Computed values

When a sheet of SnPt2S6 (P-31m, no. 162) (1 monolayer) is calculated with rVV10, the conduction band minimum below the vacuum level is 4.51 eV.
When a (110) slab of CsCl-type TiRu (8.7 Å thick) is calculated with r2SCAN, the average DOS within approximately ±0.2 eV of the Fermi level is 0.651 states/eV per atom.
When a neutral S vacancy defect (Vac_S) in pyrite CuS2 (calculated in a cell of 24 atoms) is calculated with r2SCAN, the average DOS within approximately ±0.4 eV of the Fermi level is 0.519 states/eV per atom.
When the (100) surface of GaAl2 (C2/m) (21.0 Å film) is calculated with PBE (remark: doubtful: it includes the strain energy of another functional's geometry), the surface energy per unit area is 0.57 J/m².
We ran r2SCAN on a neutral Zr vacancy defect (Vac_Zr) in ordered Zr0.75Ti0.25C (Pm-3m, no. 221) (32-atom simulation cell, with respect to the elemental phases) and found that its defect formation energy is 9.46 eV.
We ran rVV10 on MoWTe4 (C2/m) and found that its unit-cell edge length a is 29.14 Å, its b is 3.599 Å, its lattice constant c is 6.235 Å, its density ρ is 8.219 g/cm3, its avg. NN distance rNN is 2.766 Å and its lattice parameter β (conventional cell) is 102.3 °.
When a neutral C interstitial defect (C_i) in LaY (R3m, no. 160) (calculated in a cell of 24 atoms) is calculated with LDA, the average DOS within approximately ±0.4 eV of the Fermi level is 1.447 states/eV per atom.
We ran PBE on C on the N site (C_N) (site 2 of 2) in NaAgN2O4 (Cm, no. 8) (doped with 25% carbon) and found that its total magnetic moment per cell is 1 Bohr magnetons and its largest single-site spin moment (m_max) is 0.256 Bohr magnetons.